DFT results

When the platinum germanide Pt₃Ge₂ (space group Cmcm) is calculated with LAK (remark: not checked against measurements; the lattice has imaginary phonons at 295 K in one or more functionals), the product ρλ of resistivity and mean free path (constant mean free path, along a) is 9.28 ×10⁻¹⁶ Ω m², the product ρλ of resistivity and mean free path (constant mean free path, along b) is 15.9 ×10⁻¹⁶ Ω m², the product ρλ of resistivity and mean free path (constant mean free path, along c) is 16.5 ×10⁻¹⁶ Ω m² and the product ρλ of resistivity and mean free path (constant mean free path, averaged over directions) is 13.0 ×10⁻¹⁶ Ω m².

When the yttrium cobalt germanide YCoGe₂ (space group Cmcm) is calculated with HSE06 hybrid DFT (remark: not checked against measurements; this method has a lower state, which isn't used), the product ρλ of resistivity and mean free path (constant mean free path, along a) is 11.7 ×10⁻¹⁶ Ω m², the product ρλ of resistivity and mean free path (constant mean free path, along b) is 37.5 ×10⁻¹⁶ Ω m², the product ρλ of resistivity and mean free path (constant mean free path, along c) is 9.34 ×10⁻¹⁶ Ω m² and the product ρλ of resistivity and mean free path (constant mean free path, averaged over directions) is 13.7 ×10⁻¹⁶ Ω m².